Computed values

At the DFT-PBEsol level, grain-boundary diffusion of Hf along the (10-12)[1-210] symmetric tilt boundary of hcp Ru (remark: the same calculation in r2SCAN missed its lab check) shows a solute segregation energy from the preferred site in bulk ruthenium (negative for binding) of -0.93 eV.